Simulation summary

When Ta$_2$RuPd (P4/mmm, No. 123) is calculated with r2SCAN, the volume is 16.0 Å³/atom.
When Mn$_2$V$_3$W(PO$_4$)$_6$ (P1, No. 1) is calculated with r²SCAN+U, the distance to the next valence band of its spin is 0.02 eV.
We ran r2SCAN on La$_3$Pt$_2$ZnIn$_3$ (P$\bar{6}$2m, No. 189) and found that its electrons per atom (filled shells, Zn 3d) is 9.9, its band centre from the Fermi level (filled shells, Zn 3d) is -7.57 eV, its electrons per atom (filled shells, In 5s) is 1.2, its band centre from the Fermi level (filled shells, In 5s) is -5.51 eV, its electrons per atom (filled shells, In 5p) is 2.2 and its band centre from the Fermi level (filled shells, In 5p) is -2.33 eV.
We ran r2SCAN on LaMgIn (P$\bar{6}$2m, No. 189) and found that its resistivity times mean free path along worst axis is 219 ×10⁻¹⁶ Ω m².
We ran r2SCAN on Pt$_3$Sn$_2$Bi (Cmcm, No. 63) (remark: metallic, and in good metals electrons carry most of the heat) and found that its bulk over shear modulus is 3.26, its longitudinal sound speed is 3.72 km/s, its transverse sound speed is 1.74 km/s, its mean sound speed is 1.96 km/s, its Debye temperature is 211 K and its minimum lattice thermal conductivity is 0.52 W/(m K).
When La$_6$BiSb$_3$Te$_2$ (C2/m, No. 12) is calculated with r²SCAN+rVV10, the mean Bader charge (La) is 1.56 e, the mean Bader charge (Bi) is -1.58 e, the mean Bader charge (Sb) is -1.68 e and the mean Bader charge (Te) is -1.38 e.
We ran r²SCAN + spin-orbit coupling on Ru$_2$MnAl (P4/mmm, No. 123) and found that its magnetic anisotropy constant is -1.03 MJ/m³ and its magnetic anisotropy energy is -0.34 meV per magnetic atom.
We ran r²SCAN+rVV10 on Sr3GaSb3 (P21/c) and found that its formation energy is -1.06 eV/atom.
When SrLa$_3$Mn$_3$CrO$_{12}$ (R3, No. 146) is calculated with HSE06, the theoretical band gap is 0.92 eV.
When Co2Pt9Zn (P4/mmm) is calculated with r2SCAN, the bulk modulus is 241 GPa.
We ran r2SCAN on Y$_2$AuZn$_3$Al$_4$ (P$\bar{4}$m2, No. 115) and found that its mean Bader charge (Y) is 1.65 e, its mean Bader charge (Au) is -2.35 e, its mean Bader charge (Zn) is -1.62 e and its mean Bader charge (Al) is 0.98 e.
We ran r2SCAN on Ni6SbSe2 (I4mm) and found that its net spin moment (with spin-orbit coupling) is 0.65 μB per formula unit.
When YScCmSbO$_7$ (Imma, No. 74) is calculated with r2SCAN, the energy above hull is 0.0 meV/atom, the cohesive energy is 6.28 eV/atom, the density is 7.17 g/cm³, the net moment is 0.00 μB per formula unit and the formation energy with spin-orbit coupling is -3.145 eV/atom.
When CsNpBr6 (R-3m) is calculated with r²SCAN+rVV10 shifted to the HSE06 gap, the refractive index at 589 nm (across c) is 2.38 and the refractive index at 589 nm (along c) is 2.30.
We ran r²SCAN+rVV10 on Ag$_2$HgF$_6$ (P$\bar{1}$, No. 2) and found that its hole mass (at 9° from a) is 0.84 m_e, its hole mass (at 18° from the normal to the ab plane) is 4.5 m_e and its hole mass (at 9° from the normal to the ac plane) is 37 m_e.
We ran r²SCAN+rVV10 on K$_5$NaO$_2$Br$_2$ (Amm2, No. 38) and found that its electron density of states mass is 0.39 m_e, its effective density of conduction states at 300 K is 6e+18 per cm³, its distance to the next conduction band is 1.61 eV, its hole mass is 2.2 m_e, its hole density of states mass is 6.4 m_e and its effective density of valence states at 300 K is 4.1e+20 per cm³.
We ran r2SCAN on C15b AuBe$_5$ and found that its nearest neighbours (Be–Be) is 2.15 Å and its nearest neighbours (Au–Be) is 2.53 Å.
We ran r²SCAN+U on ScAlV$_2$O$_6$ (P1, No. 1) and found that its mean Bader charge (Sc) is 2.08 e, its mean Bader charge (Al) is 2.59 e, its mean Bader charge (V) is 1.94 e and its mean Bader charge (O) is -1.42 e.
We ran r2SCAN on ZrZn2Al5 (I4/mmm) and found that its density is 4.52 g/cm³.
We ran r2SCAN on SrNF (C2/m, No. 12) and found that its hole mass (along b) is 0.83 m_e and its hole mass (along a) is 2.2 m_e.
We ran HSE06 on FrYbSe$_2$ (R$\bar{3}$m, No. 166) and found that its theoretical least direct gap is 1.70 eV.
We ran r2SCAN on Ba$_2$GaGe$_3$ (Fmmm, No. 69) and found that its unscreened plasma energy of free electrons is 3.74 eV, its least unscreened plasma energy over polarisations is 1.93 eV, its lowest plasmon is 11.50 eV, its sunlight absorbed by an opaque piece is 51 %, its daylight through a 10 nm film is 31 % and its width of hyperbolic range is 0.00 eV.
When SrAsF$_5$ (Pbcm, No. 57) is calculated with r2SCAN, the field gradient Vzz (Sr) is 0.60 ×10²¹ V/m², the field gradient's asymmetry (Sr) is 0.80, the quadrupole coupling size (Sr) is 4.44 MHz, the highest NQR line (Sr) is 0.700 MHz, the field gradient Vzz (As) is -20.0 ×10²¹ V/m² and the field gradient's asymmetry (As) is 0.11.
We ran r2SCAN on BaYAgO$_3$ (P2$_1$/m, No. 11) and found that its theoretical band gap is 2.69 eV.